crystal	symmetry	method	formation energy from the elements [eV per atom]	measured
Be₂BPN₄	I4̄, no. 82	HSE06 hybrid DFT	-1.1	-
Mg4NiO5	I4/mmm	r2SCAN+U	-2.7	-
YTiTaO₆ (yttrium titanium tantalate)	P2₁/c, no. 14	r2SCANh	-3.5	-
Ga₂Sn₂O₇	I4/m, no. 87	r2SCAN meta-GGA	-1.9	-
LaB3O6	C2/c	r2SCAN meta-GGA	-3.0	-
LaPaO₄	R3̄m, no. 166	HSE06 hybrid DFT	-3.9	-
RaLaGaTiO₆	R3, no. 146	r2SCANh	-3.1	-
Li₂CaNb₄O₈	P2/m, no. 10	r2SCAN meta-GGA	-2.7	-
PbCuOSe	P4/nmm, no. 129	r2SCAN meta-GGA	-0.7	-
Dy₆CdTiO₁₂	Cm, no. 8	r2SCAN meta-GGA	-3.5	-
MoN	Pm-3m	r2SCAN meta-GGA	-0.4	MoN (phase not stated): formation enthalpy = -70 kJ/mol
In₃O	P3̄m1, no. 164	r2SCAN meta-GGA	-0.7	-
ZnGeN₂ (zinc germanium nitride)	P4̄m2, no. 115	HSEsol	-0.3	-
Li2ScZrSb8O15N	C2	r2SCAN+rVV10	-1.9	-
Ca7(CN2)3F8	R-3m	r2SCANh	-2.6	-
CuBeSi3	R3m	r2SCAN meta-GGA	0.1	-
3C-silicon carbide	F4̄3m, no. 216	r2SCAN meta-GGA	-0.3	formation enthalpy = -65.3 kJ/mol (β, cubic, 298 K)
TaBi₇H₂	C2/m, no. 12	GGA-PBEsol	0.0	-
Na₄Al₂TaNbO₁₀	Pm, no. 6	r2SCAN meta-GGA	-2.8	-
Sr₂Sn₂V₄WMoO₂₂	P1, no. 1	r2SCAN meta-GGA	-2.5	-
TcGe	P213	r2SCAN meta-GGA	-0.2	-
Ta₉IrSb₂	P4₂/mmc, no. 131	r2SCAN+rVV10	-0.2	-
NaPrGeTeS₂	P3m1, no. 156	r2SCAN+rVV10	-1.3	-
CaFe₃Ti₄O₁₂	R3, no. 146	r2SCAN+U	-2.8	-